HfTi2GeC4 (space group P3m1) by optB88-vdW => theoretical E_g 0.81 eV
Sr5Mg3Ge4 (space group P-43m) by PET-OMAD-S (machine-learned potential) => bulk elastic modulus 33 GPa
MgAg2Zn3 (space group P6/mmm) by r2SCAN => DOS near E_F (about ±0.2 eV) 0.284 states/eV per atom, Drude plasma energy ħω_p averaged over directions 6.822 eV, in-plane Drude plasma frequency 6.435 eV, bare c-axis plasma frequency ω_p,c 7.538 eV, orientationally averaged ρλ figure of merit 11.47 10⁻¹⁶ Ω m², ρλ figure of merit for basal-plane transport 12.17 10⁻¹⁶ Ω m²
ZrTaNbSi6 (space group P2) by PET-OMAD-S (machine-learned potential) => atomic volume 14.9 A^3/atom
Ni7Cu (space group Fm-3m) by PBEsol => spin polarisation near the Fermi level -73.12 %, maximum local spin moment 0.614 Bohr magnetons
SnTiO3 (space group P2_1/m) by PBEsol => hole eff. mass (directional harmonic avg.) 1.200 m0, G_Hill 28.37 GPa, Hill-averaged Young's modulus 70.55 GPa, polycrystalline Poisson's ratio ν (Hill average) 0.243, aggregate compressional wave velocity V_P 4.072 km/s
Ge2Bi2S5 (space group P-3m1) by GW (G₀W₀@HSE06) => theoretical E_g 0.97 eV
Cd2Hg2S3Te (space group Pc) by TM => conduction-band effective mass 0.05 m0